[r²SCAN] B7N4P3 in No. 119, P = 3 GPa: theoretical band gap Eg = 0.99 eV
[GW (G0W0 from r2SCAN)] In3Ga5P2As6 in No. 160, -0.8% biaxial strain parallel to (0001): theoretical band gap Eg = 0.81 eV